First-principles data

Rh3B (space group Imm2) was studied in DFT (r2SCAN), where its ε<sub>1</sub> at 633 nm equals -12 and its imaginary permittivity ε″ at 633 nm equals 26. Ba<sub>4</sub>Lu<sub>6</sub>O<sub>13</sub> (space group Iba2) was studied in DFT (r2SCAN), where its stiffness matrix element C<sub>11</sub> equals 195 GPa, its stiffness matrix element C<sub>12</sub> equals 71.3 GPa, its stiffness matrix element C<sub>13</sub> equals 59.0 GPa, its stiffness matrix element C<sub>22</sub> equals 180 GPa, its stiffness matrix element C<sub>23</sub> equals 69.1 GPa and its stiffness matrix element C<sub>33</sub> equals 190 GPa. Within r2SCAN+rVV10, Cs<sub>2</sub>CaGeI<sub>6</sub> (space group P4/mmm) is found to have an ab-plane effective electron mass of 0.14 m_e and a c-axis electron effective mass of 5.8 m_e. Mg<sub>3</sub>Ni<sub>2</sub>Ag (space group P4/mmm) was studied in DFT (r2SCAN), where its bulk modulus B<sub>0</sub> equals 84 GPa.